{"formula": "ThAu3", "sg": "Pmmn", "case": "(001) surface", "xc": "RPBE", "C adsorption energy (RPBE) [eV]": 3.09, "CO adsorption energy (RPBE) [eV]": -0.50, "RPBE-calculated ΔE_ads(C) − ΔE_ads(CO) [eV]": 3.59}
{"formula": "sodium indium oxide NaInO₂", "sg": "R3̄m", "xc": "r2SCAN meta-GGA", "r2SCAN-calculated ε_inf": 3.58}